First-principles data

According to HSEsol, zinc blende AlP [F-43m, #216] has a formation energy of -0.71 eV per atom. In the lab, it shows a formation enthalpy of -0.865 eV/atom (zinc blende, 298 K).

According to HSEsol, Cd7BeIn16Br32 [C2/m, #12] has a formation energy of -0.80 eV per atom.

According to r2SCAN meta-GGA, Zr8NbSi7O32 [I-4, #82] has a formation energy of -3.32 eV per atom.

According to r2SCAN meta-GGA, Sc3Ir2Cu [P-3m1, #164] has a formation energy of -0.87 eV per atom.

At the r2SCAN meta-GGA level, MnIn17Mo3O36 [P1, #1] shows a formation energy of -1.88 eV per atom.

According to r2SCAN+rVV10, Sb2TeS5 [Cmcm, #63] has a formation energy of -0.08 eV per atom.

According to r2SCAN+rVV10, LiGe3SbTe5 [R3m] has a formation energy of -0.22 eV per atom.

According to r2SCAN meta-GGA, cristobalite-like BPO4 has a formation energy of -2.48 eV per atom.

At the r2SCAN+rVV10 level, Cd5Te4Se [I-4] shows a formation energy of -0.55 eV per atom.

At the HSE06 hybrid DFT level, K2SnTe3 [Cmce, #64] shows a formation energy of -0.79 eV per atom.

According to HSEsol, MgHg2Cd2Te5 [I-4m2, #119] has a formation energy of -0.52 eV per atom.

At the r2SCAN meta-GGA level, Sc15PdGe32 [Cm, #8] shows a formation energy of -0.52 eV per atom.

According to HSE06+D3, Mo2TeSe3 [P3m1] has a formation energy of -0.64 eV per atom.

At the r2SCAN meta-GGA level, PrNi5 [P6/mmm, #191] shows a formation energy of -0.22 eV per atom. As measured, PrNi5 (P6/mmm) has a formation enthalpy of -161 kJ/mol (298 K, aluminium solution calorimetry).

At the r2SCAN meta-GGA level, TiGeO3 [R-3] shows a formation energy of -2.46 eV per atom.

At the r2SCAN meta-GGA level, alpha-BiB3O6 shows a formation energy of -2.29 eV per atom.

At the r2SCAN+rVV10 level, LiBa3Sn3 [C2/m] shows a formation energy of -0.77 eV per atom.

At the r2SCAN meta-GGA level, PdAg2Au2 [P-1, #2] shows a formation energy of -0.10 eV per atom.

At the r2SCAN meta-GGA level, Zr2In3 [P4/m, #83] shows a formation energy of -0.42 eV per atom.

According to r2SCAN meta-GGA, ZrMnGe [P-62m] has a formation energy of -0.71 eV per atom.

According to r2SCAN meta-GGA, Hf2VFeAl2 [Cmcm] has a formation energy of -0.35 eV per atom.

According to r2SCAN meta-GGA, ScTa3C4 [Cmmm, #65] has a formation energy of -0.81 eV per atom.

At the r2SCAN meta-GGA level, YCu6In6 [Immm, #71] shows a formation energy of -0.19 eV per atom.

At the r2SCAN+rVV10 level, Y4C2Cl5 [C2/m, #12] shows a formation energy of -1.92 eV per atom.